First-principles data

crystal; space group; case; theory; remark; emission bandwidth at 0 K for hole capture by a center of charge 0 [eV]
monoclinic HfO2; P21/c; vacancy of O, on the O site with 4 Hf neighbours at a mean 2.20 Å, net spin 1 μB at charge +1 and 0 μB at charge 0, in a metastable form at charge +1; DFT-r2SCAN; "the host also self-traps holes; such values missed their lab check"; 0.47